Calculated properties

At the r2SCAN meta-GGA level, K2YBiS4 (potassium yttrium bismuth sulfide) (space group P2/m) shows an isotropic shear modulus μ (Hill approximation) of 28.17 GPa, a Hill Young's modulus E_H of 69.97 GPa, a Poisson's ratio ν_H in the Hill approximation of 0.242, a speed of sound (longitudinal, polycrystalline) of 4.584 km s⁻¹ and an isotropic aggregate V_S of 2.675 km s⁻¹. According to PET-MAD-S 1.6 (machine-learned potential), In3AlP3As (space group Pmm2) has an isotropic shear modulus μ (Hill approximation) of 32.33 GPa, a Hill Young's modulus E_H of 83.33 GPa, a Poisson's ratio ν_H in the Hill approximation of 0.289, an empirical-model Hv of 4.882 GPa, a speed of sound (longitudinal, polycrystalline) of 4.927 km s⁻¹ and an isotropic aggregate V_S of 2.685 km s⁻¹. According to rigid-ion Morse (force field), Zn2SnSiO6 (space group R3) has an isotropic shear modulus μ (Hill approximation) of 95.93 GPa, a Hill Young's modulus E_H of 250.9 GPa, a c11 of 372.5 GPa, a c12 of 146.9 GPa, a c13 of 135.5 GPa and a c33 of 378.9 GPa. At the SevenNet-l3i5 (machine-learned potential) level, the Nb-Cr compound Nb3Cr2 (space group I4/mmm) shows an isotropic shear modulus μ (Hill approximation) of 17.51 GPa, a Hill Young's modulus E_H of 50.85 GPa, a c11 of 243.5 GPa, a c12 of 136.0 GPa, a c13 of 150.5 GPa and a c33 of 227.7 GPa. At the SevenNet-l3i5 (machine-learned potential) level, Sr6TaO8 (strontium tantalum oxide) (space group Fm-3m) shows an isotropic shear modulus μ (Hill approximation) of 38.72 GPa, a Hill Young's modulus E_H of 98.71 GPa, a c11 of 119.8 GPa, a c12 of 49.61 GPa, a c44 of 41.33 GPa and a Poisson's ratio ν_H in the Hill approximation of 0.275. According to MACE-MPA-0 (machine-learned potential), the Ta-Os compound Ta5Os (space group Cmmm) has an isotropic shear modulus μ (Hill approximation) of 82.76 GPa, a Hill Young's modulus E_H of 224.9 GPa, a Poisson's ratio ν_H in the Hill approximation of 0.359, a speed of sound (longitudinal, polycrystalline) of 4.642 km s⁻¹, an isotropic aggregate V_S of 2.178 km s⁻¹ and a Debye temperature (elastic) of 281.8 K. According to SevenNet-0 (machine-learned potential), Sr2YRuO6 (space group C2/m) has an isotropic shear modulus μ (Hill approximation) of 49.25 GPa, a Hill Young's modulus E_H of 131.8 GPa, a Poisson's ratio ν_H in the Hill approximation of 0.339, a speed of sound (longitudinal, polycrystalline) of 6.111 km s⁻¹, an isotropic aggregate V_S of 3.018 km s⁻¹ and a Debye temperature (elastic) of 416.9 K. According to SevenNet-0 (machine-learned potential), the Mo-Rh-Ga compound MoRh6Ga (space group P4/mmm) has an isotropic shear modulus μ (Hill approximation) of 53.52 GPa, a Hill Young's modulus E_H of 149.6 GPa, a c11 of 335.3 GPa, a c12 of 175.1 GPa, a c13 of 220.5 GPa and a c33 of 280.1 GPa. At the MACE-MPA-0 (machine-learned potential) level, the Zr-Co-Cu compound ZrCoCu4 (space group F-43m) shows an isotropic shear modulus μ (Hill approximation) of 64.43 GPa, a Hill Young's modulus E_H of 169.3 GPa, a c11 of 243.9 GPa, a c12 of 105.5 GPa, a c44 of 61.43 GPa and a Poisson's ratio ν_H in the Hill approximation of 0.314. According to PET-OMat-S (machine-learned potential), Rb2BaSn2Se4 (rubidium barium tin selenide) (space group C2/m) has an isotropic shear modulus μ (Hill approximation) of 6.20 GPa, a Hill Young's modulus E_H of 16.58 GPa, a Poisson's ratio ν_H in the Hill approximation of 0.337, a speed of sound (longitudinal, polycrystalline) of 2.395 km s⁻¹, an isotropic aggregate V_S of 1.188 km s⁻¹ and a Debye temperature (elastic) of 120.0 K. According to SevenNet-0 (machine-learned potential), CuAgHgSnTe4 (space group I-4) has an isotropic shear modulus μ (Hill approximation) of 8.74 GPa, a Hill Young's modulus E_H of 24.46 GPa, a c11 of 49.28 GPa, a c12 of 37.63 GPa, a c13 of 36.26 GPa and a c33 of 45.35 GPa. According to MACE-MPA-0+D3(BJ) (machine-learned potential), Zn4ScGaO7 (space group P63/mmc) has an isotropic shear modulus μ (Hill approximation) of 52.08 GPa, a Hill Young's modulus E_H of 140.6 GPa, a c11 of 236.3 GPa, a c12 of 131.3 GPa, a c13 of 102.7 GPa and a c33 of 253.5 GPa.